Within mBJ, monoclinic Ge5SiN8 [Pm] is found to have a theoretical largest gap near EF of 3.940 eV and a theoretical electronic gap between occupied and empty levels of 3.940 eV.